{"compound": "Ta6IrPd", "space_group": "I4/mmm", "method": "r2SCAN+SOC", "enthalpy of formation [eV/atom]": -0.26}